Computed values

bare NiAl(110) surface, surface Al atom (bonded to 6 Ni and 3 Al, and to O of the adsorbate; 0.2 Å above the adsorbate-free surface's top heavy atom; one of 2 alike) beside intact adsorbed Si(OEt)4, surface coverage 1.08 nm⁻²; r2SCAN ΔSCF on r2SCAN+rVV10 geometries (remark: its lab check passed, but had no case like this; partly dissociated, with a bond stretched by over 18%); Al 2p3/2 core-level shift with respect to the substrate line 0.36 eV; initial-state component of the Al 2p3/2 binding energy shift with respect to the substrate line 0.34 eV; final-state relaxation term in BE(Al 2p3/2) − BE(substrate Al 2p3/2) 0.02 eV
the aqueous cleavage of the Si-O bond of Si(OSiH3)2F-OSiH3 (a cluster model of SiO2) by HF2⁻ with NH4⁺, 3 further explicit waters, etchant at 1 mol/L, its parts already together, associative path; r2SCAN-D4/SMD//B3LYP-D4 (remark: this method missed its lab check); activation free energy at 25 °C (largest rise from the reactants or any earlier minimum) 51.9 kJ mol⁻¹; log10 of the per-bond transition state theory rate in s⁻¹ at 25 °C with 1 M preformed etchant complex 3.7
1T-HfS2 in P-3m1, interstitial phosphorus (P_i); r2SCAN+rVV10 with HSE06 band edges (remark: a lower state may be missing); zero-phonon line (ZPL) for hole capture at q = -1 1.03 eV; relaxation energy for hole capture in charge state -1 0.44 eV; ⟨ħω⟩ (h⁺ capture, initial q = -1) 29 meV; Huang–Rhys factor S (lower bound, hole capture, q = -1) 15.0; ΔEb (classical, nonradiative hole capture, q = -1) 0.20 eV; spectral width of the emission at T = 300 K (h⁺ capture, initial q = -1) 0.37 eV
wurtzite Al0.67Sc0.33N with carbon and oxygen impurities occupying 2.08% and 2.08% of the anion sublattice, respectively, 0 GPa, Al32Sc16CN46O quasirandom supercell, single configuration, one polar domain; r2SCAN+rVV10 (remark: this method missed its lab check); piezoelectric strain coefficient d33 21.9 pm/V; piezoelectric strain coefficient d31 -7.8 pm/V; piezoelectric strain coefficient d15 -2.3 pm/V; effective piezoelectric coefficient d33,f of a clamped film along c 12.06 pm/V
hcp Ru(10-10) with an ordered adlayer of one H atom per primitive surface cell, cut with its top layer 0.78 Å above the next, primitive surface cell; r2SCAN + Boltzmann transport (remark: this method missed its lab check; the layer's order was imposed; the layer has no moiré or disorder to scatter from); 1 − p, with p the Fuchs specularity parameter (0 for specular reflection) 0.356; one surface's contribution to (ρ − ρ0)d in a thick film, averaged over all current directions 2.41 μΩ cm nm; thickness-normalized surface resistivity contribution, Δρ·t per surface, thick film, [1-210] current direction 2.68 μΩ cm nm; thickness-normalized surface resistivity contribution, Δρ·t per surface, thick film, [0001] current direction 2.14 μΩ cm nm
monoclinic Hf0.5Zr0.5O2, space group P21/c, doped with yttrium (6.25% of cation sites) and containing 1.56% compensating oxygen vacancies, εxx = εyy = +1% referred to the polar phase's (111) plane, this phase's own lowest-energy orientation, one SQS realization, Hf15Zr15Y2O63; r2SCAN+rVV10 (remark: the monoclinic phase is strongly distorted); Bader charge of Y (average) 2.26 e; Bader charge of Hf (average) 2.73 e; Bader charge of Zr (average) 2.69 e; Bader charge of O (average) -1.36 e
gaseous Rh(hfac)(C2H4), name: (ethylene)(hexafluoroacetylacetonato)rhodium; r2SCAN-D4//ωB97X-D3(BJ) (remark: not checked against measurements); first vertical ionization energy 7.91 eV; adiabatic ionisation potential (AIP) 7.81 eV; VEA 1.61 eV; adiabatic electron affinity (AEA) 1.99 eV; anion vertical electron detachment energy (VEDE) 2.42 eV
amorphous In-Ga-Zn oxide (In:Ga:Zn = 4:1:1), O atom (bonded to 2 In and 1 Ga at 1.84 to 2.32 Å), defect-free, quenched sample 4; HSE06 on r2SCAN geometries (remark: such values missed their lab check; a learned potential made the glass; the sign means little, as η is near 1); nuclear quadrupole coupling constant C_Q of ¹⁷O 3.46 MHz